Computed values

Q: What does r2SCAN+rVV10 give for a 4-atom Ni cluster on bare TiC(100) (lowest flat-lying form)?
A: The shortest Ni-Ni distance within the cluster is 2.31 Å, the shortest distance to a surface C atom is 1.83 Å, the net Bader charge on the cluster is 0.10 e, the net Hirshfeld spin moment on the cluster is 2.8 μB and the adhesion energy against the free cluster frozen in this shape (positive if bound) is 8.79 eV.

Q: What does r2SCAN+rVV10 give for 5-atom Ni nucleus on a Pt(111) substrate (most stable flat-lying geometry)?
A: The shortest Ni-Ni distance within the cluster is 2.42 Å, the shortest distance to a surface Pt atom is 2.43 Å, the net Bader charge on the cluster is 1.52 e, the net Hirshfeld spin moment on the cluster is 5.5 μB and the adhesion energy against the free cluster frozen in this shape (positive if bound) is 12.79 eV.